Computed values

LAK with a full core hole on r2SCAN geometries run on amorphous InGaZnO_x (In/Ga/Zn molar ratio 2/2/1), O atom (neighbours Ga at 1.95 Å (which has 5 O), Ga at 2.05 Å (5 O), In at 2.19 Å (5 O), In at 2.29 Å (6 O)), sample 7, generated by quenching, no defect introduced, smeared by 1 eV, energy axis anchored to the peak position measured for ZnO (remark: not checked against measurements; a learned potential made the glass) finished: O K-edge XAS peak cross-section (1st of 3 peaks) = 1.23 Mb, O K-edge XAS intensity at the top of peak 2 of 3 (as a cross section) = 0.68 Mb, O K-edge XANES intensity at the top of peak 3 of 3 (as a cross section) = 0.59 Mb
LAK with a full core hole on r2SCAN geometries run on low-density amorphous InGaZnO4 (5.24 g/cm³), O atom (neighbours Ga at 1.88 Å (which has 4 O), Zn at 1.95 Å (4 O), In at 2.13 Å (6 O), Zn at 2.16 Å (4 O)), sample 7, generated by quenching, no defect introduced, smeared by 1 eV, energy axis anchored to the peak position measured for ZnO (remark: not checked against measurements; a learned potential made the glass) finished: O K-edge XAS peak cross-section (1st of 2 peaks) = 1.00 Mb, O K-edge XAS intensity at the top of peak 2 of 2 (as a cross section) = 0.33 Mb
LAK with a full core hole on r2SCAN geometries run on amorphous indium gallium oxide with an atomic In:Ga ratio of 2:1, O atom (neighbours Ga at 1.90 Å (which has 5 O), Ga at 1.98 Å (6 O), In at 2.25 Å (6 O), In at 2.29 Å (6 O)), sample 2, generated by quenching, no defect introduced, smeared by 1 eV, energy axis anchored to the peak position measured for ZnO (remark: not checked against measurements; a learned potential made the glass) finished: O K-edge XAS peak cross-section (1st of 2 peaks) = 1.22 Mb, O K-edge XAS intensity at the top of peak 2 of 2 (as a cross section) = 0.81 Mb
LAK with a full core hole on r2SCAN geometries run on amorphous InGaZnO_x (In/Ga/Zn molar ratio 3/2/1), O atom (neighbours Ga at 1.85 Å (which has 4 O), In at 2.12 Å (5 O), In at 2.25 Å (6 O)), sample 8, generated by quenching, no defect introduced, smeared by 1 eV, energy axis anchored to the peak position measured for ZnO (remark: not checked against measurements; a learned potential made the glass) finished: O K-edge XAS peak cross-section (1st of 4 peaks) = 0.99 Mb, O K-edge XAS intensity at the top of peak 2 of 4 (as a cross section) = 0.78 Mb, O K-edge XANES intensity at the top of peak 3 of 4 (as a cross section) = 0.70 Mb, O K-edge NEXAFS peak height (absolute cross section, 4th of 4 peaks) = 0.37 Mb
r2SCAN with a full core hole run on amorphous gallium zinc oxide with an atomic Ga:Zn ratio of 1:5, O atom (neighbours Ga at 1.91 Å (which has 3 O), Zn at 2.00 Å (4 O), Zn at 2.00 Å (4 O), Zn at 2.17 Å (4 O); 2.48 Å from the defect) at an O vacancy (charge 0; the missing O was bonded to 1 Ga and 3 Zn; nearest metals Ga at 1.4 Å, Zn at 1.7 Å, Zn at 2.0 Å, Zn at 2.3 Å and Zn at 3.4 Å), spectral broadening 1 eV, measured ZnO peak used as the energy calibration standard (remark: not checked against measurements; a learned potential made the glass) finished: O K-edge XAS peak cross-section (1st of 2 peaks) = 1.15 Mb, O K-edge XAS intensity at the top of peak 2 of 2 (as a cross section) = 0.61 Mb
r2SCAN with half a core hole run on amorphous In-Ga oxide (In:Ga = 1:2), O atom (neighbours Ga at 1.90 Å (which has 5 O), In at 2.04 Å (6 O), In at 2.07 Å (5 O); 3.62 Å from the defect) at an O vacancy (charge 0; the missing O was bonded to 1 In and 2 Ga; nearest metals Ga at 1.4 Å, Ga at 2.0 Å, In at 2.1 Å, Ga at 3.4 Å and Ga at 3.4 Å), 1 eV broadening, energy scale calibrated to ZnO's measured peak (remark: not checked against measurements; a learned potential made the glass) finished: O K-edge XAS peak cross-section (1st of 2 peaks) = 0.72 Mb, O K-edge XAS intensity at the top of peak 2 of 2 (as a cross section) = 1.21 Mb
r2SCAN with half a core hole run on amorphous gallium zinc oxide with an atomic Ga:Zn ratio of 2:1, O atom (neighbours Ga at 1.83 Å (which has 4 O), Ga at 1.87 Å (4 O), Zn at 2.00 Å (4 O)), sample 5, generated by quenching, no defect introduced, smeared by 1 eV, energy axis anchored to the peak position measured for ZnO (remark: not checked against measurements; a learned potential made the glass) finished: O K-edge XAS peak cross-section (1st of 4 peaks) = 1.21 Mb, O K-edge XAS intensity at the top of peak 2 of 4 (as a cross section) = 1.44 Mb, O K-edge XANES intensity at the top of peak 3 of 4 (as a cross section) = 0.69 Mb, O K-edge NEXAFS peak height (absolute cross section, 4th of 4 peaks) = 0.42 Mb
LAK with a full core hole on r2SCAN geometries run on amorphous In-Ga-Zn oxide (In:Ga:Zn = 1:3:2), O atom (neighbours Ga at 1.94 Å (which has 4 O), Zn at 1.98 Å (4 O), Ga at 1.99 Å (6 O); 2.19 Å from the defect) at an O vacancy (charge 0; the missing O was bonded to 3 Ga; nearest metals Ga at 1.6 Å, Ga at 2.5 Å, Zn at 2.6 Å, Ga at 2.6 Å and Ga at 3.3 Å), 1 eV broadening, energy scale calibrated to ZnO's measured peak (remark: not checked against measurements; a learned potential made the glass) finished: O K-edge XAS peak cross-section (1st of 3 peaks) = 1.12 Mb, O K-edge XAS intensity at the top of peak 2 of 3 (as a cross section) = 0.74 Mb, O K-edge XANES intensity at the top of peak 3 of 3 (as a cross section) = 0.75 Mb
r2SCAN with a full core hole run on amorphous indium gallium oxide with an atomic In:Ga ratio of 3:1, O atom (neighbours Ga at 1.90 Å (which has 6 O), In at 2.15 Å (5 O), In at 2.29 Å (6 O)), sample 6, generated by quenching, no defect introduced, smeared by 1 eV, energy axis anchored to the peak position measured for ZnO (remark: not checked against measurements; a learned potential made the glass) finished: O K-edge XAS peak cross-section (1st of 4 peaks) = 0.73 Mb, O K-edge XAS intensity at the top of peak 2 of 4 (as a cross section) = 0.76 Mb, O K-edge XANES intensity at the top of peak 3 of 4 (as a cross section) = 0.85 Mb, O K-edge NEXAFS peak height (absolute cross section, 4th of 4 peaks) = 0.47 Mb
r2SCAN with a full core hole run on Ga2O3 in the amorphous state, O atom (neighbours Ga at 1.83 Å (which has 4 O), Ga at 1.87 Å (4 O), Ga at 1.91 Å (5 O); 3.2 Å from the defect) at an O vacancy (charge +2; the missing O was bonded to 3 Ga; nearest metals Ga at 1.8 Å, Ga at 2.1 Å, Ga at 2.4 Å, Ga at 2.8 Å and Ga at 3.3 Å), spectral broadening 1 eV, measured ZnO peak used as the energy calibration standard (remark: not checked against measurements; a learned potential made the glass; the structure isn't a minimum in HSE06; includes a lasting rearrangement of the glass) finished: O K-edge XAS peak cross-section (1st of 2 peaks) = 1.23 Mb, O K-edge XAS intensity at the top of peak 2 of 2 (as a cross section) = 0.74 Mb
LAK with a full core hole on r2SCAN geometries run on amorphous In-Ga-Zn oxide (In:Ga:Zn = 4:2:3), O atom (neighbours Ga at 1.83 Å (which has 4 O), Zn at 2.00 Å (4 O), In at 2.11 Å (5 O); 2.72 Å from the defect) at an O vacancy (charge 0; the missing O was bonded to 2 In and 2 Zn; nearest metals Zn at 1.8 Å, In at 1.9 Å, Zn at 2.1 Å, In at 2.4 Å and Ga at 3.4 Å), 1 eV broadening, energy scale calibrated to ZnO's measured peak (remark: not checked against measurements; a learned potential made the glass) finished: O K-edge XAS peak cross-section (1st of 5 peaks) = 0.70 Mb, O K-edge XAS intensity at the top of peak 2 of 5 (as a cross section) = 0.67 Mb, O K-edge XANES intensity at the top of peak 3 of 5 (as a cross section) = 0.63 Mb, O K-edge NEXAFS peak height (absolute cross section, 4th of 5 peaks) = 0.57 Mb, O K-edge NEXAFS peak height (absolute cross section, 5th of 5 peaks) = 0.44 Mb
LAK with a full core hole on r2SCAN geometries run on amorphous InGaZnO_x (In/Ga/Zn molar ratio 2/1/2), O atom (of a hydroxyl; neighbours In at 2.07 Å (which has 6 O), In at 2.17 Å (5 O); H at 0.979 Å; 0.98 Å from the defect) at interstitial H (charge +1; as a hydroxyl; nearest metals In at 2.5 Å, In at 2.5 Å, In at 2.7 Å, Zn at 3.0 Å and In at 3.3 Å), spectral broadening 1 eV, measured ZnO peak used as the energy calibration standard (remark: not checked against measurements; a learned potential made the glass) finished: O K-edge XAS peak cross-section (1st of 3 peaks) = 0.85 Mb, O K-edge XAS intensity at the top of peak 2 of 3 (as a cross section) = 1.06 Mb, O K-edge XANES intensity at the top of peak 3 of 3 (as a cross section) = 1.06 Mb
LAK with a full core hole on r2SCAN geometries run on amorphous InGaZnO_x (In/Ga/Zn molar ratio 1/1/2), O atom (neighbours Ga at 1.87 Å (which has 4 O), Zn at 2.06 Å (5 O), In at 2.08 Å (5 O), Zn at 2.31 Å (5 O)), sample 8, generated by quenching, no defect introduced, smeared by 1 eV, energy axis anchored to the peak position measured for ZnO (remark: not checked against measurements; a learned potential made the glass) finished: O K-edge XAS peak cross-section (1st of 3 peaks) = 0.84 Mb, O K-edge XAS intensity at the top of peak 2 of 3 (as a cross section) = 0.88 Mb, O K-edge XANES intensity at the top of peak 3 of 3 (as a cross section) = 0.36 Mb
LAK with a full core hole on r2SCAN geometries run on amorphous gallium zinc oxide with an atomic Ga:Zn ratio of 5:1, O atom (neighbours Ga at 1.83 Å (which has 4 O), Ga at 1.84 Å (4 O)), sample 3, generated by quenching, no defect introduced, smeared by 1 eV, energy axis anchored to the peak position measured for ZnO (remark: not checked against measurements; a learned potential made the glass) finished: O K-edge XAS peak cross-section (1st of 3 peaks) = 1.36 Mb, O K-edge XAS intensity at the top of peak 2 of 3 (as a cross section) = 0.94 Mb, O K-edge XANES intensity at the top of peak 3 of 3 (as a cross section) = 0.41 Mb
LAK with a full core hole on r2SCAN geometries run on amorphous InGaZnO_x (In/Ga/Zn molar ratio 1/3/6), O atom (neighbours Zn at 1.92 Å (which has 4 O), Zn at 1.94 Å (5 O), Zn at 1.97 Å (5 O), Zn at 2.01 Å (5 O)), sample 5, generated by quenching, no defect introduced, smeared by 1 eV, energy axis anchored to the peak position measured for ZnO (remark: not checked against measurements; a learned potential made the glass) finished: O K-edge XAS peak cross-section (1st of 3 peaks) = 0.99 Mb, O K-edge XAS intensity at the top of peak 2 of 3 (as a cross section) = 0.54 Mb, O K-edge XANES intensity at the top of peak 3 of 3 (as a cross section) = 0.59 Mb
LAK with a full core hole on r2SCAN geometries run on amorphous InGaZnO_x (In/Ga/Zn molar ratio 2/1/3), O atom (neighbours Ga at 1.93 Å (which has 4 O), Zn at 1.95 Å (4 O), Zn at 2.07 Å (4 O), In at 2.38 Å (6 O)), sample from quench run 6, no defects, structurally rearranged to lower energy, line broadening of 1 eV, absolute energy scale set by the measured peak of ZnO (remark: not checked against measurements; a learned potential made the glass) finished: O K-edge XAS peak cross-section (1st of 4 peaks) = 1.43 Mb, O K-edge XAS intensity at the top of peak 2 of 4 (as a cross section) = 0.77 Mb, O K-edge XANES intensity at the top of peak 3 of 4 (as a cross section) = 0.35 Mb, O K-edge NEXAFS peak height (absolute cross section, 4th of 4 peaks) = 0.36 Mb